Simulation summary

compound; symmetry; functional; minimum direct band gap (evGW0) [eV]
molybdenum disulfide (MoS2); P-62c; evGW0 from r2SCAN; 1.83